[DFT (PBEsol)] tantalum (space group Im-3m), kink in the [1-11]-directed step bounding the (110) terrace, using the kinked (17 14 -5) surface without reconstruction, kink separation 12.3 Å, terraces of width 9.6 Å: decrease in kink formation energy upon structural relaxation = 206 meV, total coordination deficit per kink relative to the straight step (r_cut = 3.41 Å) = 1.33
[optB86b-vdW on r2SCAN geometries] tantalum disilicide (space group P6_222), Ca replacing Ta (CaTa) (remark: not checked against measurements): Ca impurity formation energy, referenced to bulk Ca and bulk Ta = 2.38 eV
[PBEsol on r2SCAN geometries] zirconium disilicide (space group Cmcm), Sc replacing Zr (ScZr) (remark: not checked against measurements): Sc impurity formation energy, referenced to bulk Sc and bulk Zr = 0.16 eV
[LAK on r2SCAN geometries] amorphous Ga-Zn oxide (Ga:Zn = 1:5), Zn atom (bonded to 3 O and 1 H; to 4 O without the defect; 1.61 Å from the defect) at an O vacancy holding one H (charge +1; as H on metal; the missing O was bonded to 4 Zn; nearest metals Zn at 1.6 Å, Zn at 2.0 Å, Zn at 2.1 Å, Zn at 2.9 Å and Zn at 3.5 Å) (remark: such values missed their lab check; a learned potential made the glass): electric quadrupole interaction constant C_Q(⁶⁷Zn) = -24.2 MHz
[optB88-vdW//rev-vdW-DF2] the reaction SiH2Cl2* → SiHCl2* + H* on Si-terminated CoSi2(111) precovered with 9.0 Cl per nm², 1.12 nm² cell (remark: not checked against measurements; the surface itself rearranges; may include a further rebuilding of the surface): reaction energy relative to isolated adsorbed species, without coadsorbate interactions = 1.11 eV
[ωB97X-D3(BJ)] post-reactive complex for TiF4 + SiCl(CH3)3 → TiClF3 + SiF(CH3)3 (ligand exchange, gas phase), singlet state: d(Si–F) for the bond formed by the reaction = 1.66 Å, Mayer bond index of the Si-F bond that the reaction creates = 0.82
[HSE06 (partly with r2SCAN force constants) + T-matrix and Boltzmann transport] zinc-blende InP (space group F-43m), interstitial Pt, neutral (remark: the same calculation in r2SCAN missed its lab check; from a small supercell, whose images affect the defect strongly; rough, as an atom is too loosely held to be harmonic): lattice heat conductivity for 1 × 10¹⁷ defects per cubic centimetre at 300 K = 69.8 W/mK, κL at 300 K with 1 × 10¹⁸ defects/cm³ = 59.3 W/mK, phononic thermal conductivity at 300 K with 1 × 10¹⁹ defects per cubic centimetre = 35.1 W/mK, lattice thermal conductivity at 300 K for a defect concentration of 1 × 10²⁰ cm⁻³ = 13.1 W/mK
[DFT (PBEsol)] polar o-phase of ZrO2 (Pca2₁), (101) film, biaxial strain ε = +3%, uniform switching, spacer layer becoming polar and polar layer becoming spacer (remark: not checked against measurements): energy barrier for polarization reversal = 7.4 meV per formula unit, ferroelectric polarization Ps along c, half of the total reversal 2P_s = 42.7 μC cm⁻²